First-principles data

Neutral antisite Sb on the Sn sublattice in Sn3Sb4 (P-43m) (28-atom cell, Sb-rich) was studied in HSE (remark: doubtful: it includes the strain energy of another functional's geometry), where its ΔE_f equals 0.53 eV. Neutral antisite Ga on the Ru sublattice in Ru2PtGa3 (P4/mmm) (24-atom cell) was studied in HSE, where its mean density of states in a window of roughly ±0.4 eV centred on E_F equals 0.207 states/eV per atom. A neutral vanadium vacancy defect (site 3 of 4) in V15Al (Pm-3m) (32-atom cell, Al-rich) was studied in HSE (remark: doubtful: it includes the strain energy of another functional's geometry), where its ΔE_f equals 2.81 eV. Al3PAs2 (P63mc) was studied in vdW-DF-cx (remark: doubtful: it includes the strain energy of another functional's geometry), where its formation enthalpy equals -0.49 eV atom⁻¹. The (100) surface of NaBeP (P4/nmm) (7.5 Å film) was studied in WC, where its conduction band minimum below the vacuum level equals 2.40 eV. VTe5 (Cmcm) was studied in BEEF-vdW (remark: doubtful), where its spin polarization near the Fermi level equals 45.59 %. Zr incorporated on the Ti sublattice (13-fold site) in Ti4MnCu (P4/mmm) (1 in 16) was studied in r²SCAN, where its energy of substitution equals 0.50 eV. Within HSE, Li2TlCl3 (P-4m2) is found to have a single-crystal elastic constant C33 of 35.99 GPa, a single-crystal elastic constant C44 of 10.36 GPa, a Poisson's ratio (Voigt–Reuss–Hill average) of 0.331, a longitudinal sound speed in the polycrystalline material of 3.109 km/s, a transverse elastic wave velocity in the polycrystal of 1.562 km/s and a θ_D from elastic constants of 181.9 K. Within r²SCAN, the (100) surface plane of ScAuAg (P4/nmm) (5.3 Å film) is found to have an average nearest-neighbor distance ⟨d_NN⟩ of 2.773 Å, a film thickness (nucleus to nucleus) of 3.448 Å and a shortest nearest-neighbor distance of 2.735 Å. Within GGA-PBEsol, F substituting for N in Hf3Zr6N (Cmc21) (1 in 4) is found to have an energy of substitution of 0.37 eV. Within r²SCAN, the (100) surface of Ti2Au3 (P4/nmm) (8.4 Å film) is found to have a net spin moment of 0.25 μB/atom. The (001) surface plane of monoclinic NaSbS2 (5.7 Å film) was studied in PBEsol+D3 (remark: doubtful: it includes the strain energy of another functional's geometry), where its surface energy per unit area equals 0.40 J m⁻². Within DSH, Rb5CoTeO2 (P4/mmm) is found to have a calculated electronic gap between occupied and empty levels of 1.568 eV and a maximum site-projected spin moment of 2.332 μ_B. Within PET-OMAD-S (machine-learned potential), the (010) surface plane of LaCO (C2/m) (4.0 Å film) is found to have a surface energy per unit area of 0.58 J m⁻². Within r²SCAN, Pd2AgAuZn (Cmcm) is found to have a bulk modulus of 147 GPa. A neutral Ge vacancy defect (site 1 of 2) in SnGe3Si6 (I-4m2) (30-atom cell, from the pure elements) was studied in HSE (remark: doubtful: it includes the strain energy of another functional's geometry), where its ΔE_f equals 4.28 eV.